Computed values

r²SCAN predicts that ZnS(0001) surface (P6₃mc) (wurtzite structure, slab thickness 18.8 Å, 1×1 cell relaxed, cleavage across the 2.34 Å interplanar gap, Zn and S terminations, surface Zn atom on the Zn-terminated side) (remark: may depend on the slab's thickness) has an outward displacement from the bulk site of -0.10 Å, a lateral displacement from the bulk site of 0.00 Å, a Bader charge of 0.78 e and a shortest Zn-S distance of 2.273 Å.
r2SCAN+rVV10 gives the (001) surface of SnO (P4/nmm) (litharge structure, 19.1 Å slab, relaxed in the 1×1 cell, cut between atomic planes 2.48 Å apart, with Sn outermost on both sides, for the O atom 1.16 Å below the outermost atom) an outward displacement from the bulk site of 0.00 Å, a lateral displacement from the bulk site of 0.00 Å, a Bader charge of -1.33 e and a shortest O-Sn distance of 2.224 Å.
PBEsol gives the step along [0-11] (that of faces tilted towards (100)) on the (211) surface of W (Im-3m) (unreconstructed, one layer high, from the vicinal (833) surface with terraces 10.0 Å wide, for the W atom with 10 neighbours within 3.28 Å) an outward displacement from the bulk site (normal to the vicinal surface) of -0.09 Å, a mean change in its bond lengths from the bulk of -1.3 % and a centre of its occupied d states (relative to the Fermi level) of -2.28 eV.
PBEsol predicts that the close-packed A-step edge (square microfacet) on the (111) face of Ni (Fm-3m) (9-fold coordinated Ni atom (neighbors within 2.94 Å) on the stepped (112) surface with 5.7 Å wide terraces and unreconstructed single-layer steps) has an outward displacement from the bulk site (normal to the vicinal surface) of -0.04 Å, a mean change in its bond lengths from the bulk of -1.1 %, a centre of its occupied d states (relative to the Fermi level) of -1.87 eV and an atomic magnetic moment of 0.70 μB.
r²SCAN predicts that Pt₃Ti(100) surface (Pm-3m) (L1₂, asymmetric 15.7 Å slab, p(1×1) relaxed, cleavage between layers spaced 1.96 Å, mixed Pt/Ti and pure Pt terminations, on the Pt-terminated face, the Pt atom lying 1.89 Å beneath the outermost atom) has an outward displacement from the bulk site of -0.04 Å, a lateral displacement from the bulk site of 0.00 Å, a Bader charge of -0.45 e and a shortest Pt-Pt distance of 2.725 Å.
r²SCAN predicts that PbSe(110) surface (Fm-3m) (17.5 Å thick slab, relaxed (1×1) surface cell, cleaved between planes 2.18 Å apart, both surfaces terminated by Pb and Se, Pb atom 1.92 Å below the topmost atom) has an outward displacement from the bulk site of 0.16 Å, a lateral displacement from the bulk site of 0.09 Å, a Bader charge of 0.93 e and a shortest Pb-Se distance of 2.912 Å.
r²SCAN predicts that KTaO₃(100) surface (Pm-3m) (cubic perovskite structure, 16.0 Å slab, relaxed in the 1×1 cell, cut between atomic planes 2.00 Å apart, with K and O outermost on one side and Ta and O on the other, on the side cut with Ta and O outermost, for the O atom 2.07 Å below the outermost atom) (remark: may depend on the slab's thickness) has an outward displacement from the bulk site of 0.13 Å, a lateral displacement from the bulk site of 0.00 Å, a Bader charge of -1.19 e and a shortest O-Ta distance of 1.817 Å.
r²SCAN predicts that BaZrO₃(100) surface (Pm-3m) (cubic perovskite structure, 16.8 Å slab, relaxed in the 1×1 cell, cut between atomic planes 2.10 Å apart, with Zr and O outermost on one side and Ba and O on the other, on the side cut with Zr and O outermost, for the Ba atom 1.93 Å below the outermost atom) (remark: may depend on the slab's thickness) has an outward displacement from the bulk site of 0.09 Å, a lateral displacement from the bulk site of 0.00 Å, a Bader charge of 1.57 e and a shortest Ba-O distance of 2.851 Å.
PBEsol gives the close-packed A-step edge (square microfacet) on the (111) face of Pt (Fm-3m) (unreconstructed monolayer-high step modeled by a (335) vicinal slab with 8.8 Å terraces, site-averaged over Pt having 9 neighbors within a radius of 3.32 Å) an outward displacement from the bulk site (normal to the vicinal surface) of 0.00 Å, a mean change in its bond lengths from the bulk of -0.7 % and a centre of its occupied d states (relative to the Fermi level) of -2.84 eV.
r²SCAN predicts that Ga₂O₃(111) surface (C2/m) (β-gallia-type structure, axes b < c < a, β = 104°, 17.9 Å slab, relaxed in the 1×1 cell, cut between atomic planes 1.16 Å apart, with O outermost on both sides, on one of the slab's two faces, for the Ga atom 0.85 Å below the outermost atom) (remark: a lower structure may be missing) has an outward displacement from the bulk site of -0.08 Å, a lateral displacement from the bulk site of 0.38 Å, a Bader charge of 1.92 e and a shortest Ga-O distance of 1.801 Å.